Simulation summary

We ran r²SCAN on Ag3NpS4 (space group P2/c) and found that its total magnetic moment per atom is 0.00 Bohr magnetons per atom. We ran r2SCAN with spin–orbit coupling on Rb2SrPbF6 (space group Fm-3m) and found that its magnitude of the valence-band spin splitting is 0.00 meV, its VB spin-splitting coefficient α is 0.00 eV Å, its SOC-induced conduction-band spin splitting is 0.00 meV and its linear spin-splitting coefficient of the conduction band is 0.00 eV Å. When orthorhombic EuScO3 is calculated with r²SCAN, the depth of the opposite-spin VBM below the overall VBM is 0.41 eV and the absolute difference between majority- and minority-spin CBM energies is 3.88 eV. When Li3Mn2(HP2O7)(P2O7) (space group P1) is calculated with r2SCAN+U, the me* (DOS) is 0.64 m0, the NC (300 K) is 1.3e+19 per cm³, the gap to the next-higher conduction band in the same spin channel is 0.45 eV, the effective hole mass for density of states calculations is 15 m0, the Nv at 300 K is 1.4e+21 per cm³ and the E(VB) − E(VB−1) in the spin channel of the valence-band maximum is 0.17 eV.